{"compound": "Al(CH₃)ClF* → Al(CH₃)Cl* + F* on D0₂₃-ZrAl₃(110), Al-terminated", "method": "rev-vdW-DF2", "Al-F distance in the transition state (breaking bond) [Å]": 3.36, "magnitude of the transition state's imaginary frequency (rigid slab) [cm-1]": 77, "net Bader charge on the adsorbate in the transition state [e]": -1.43, "zero-point correction to the forward barrier [eV]": -0.02}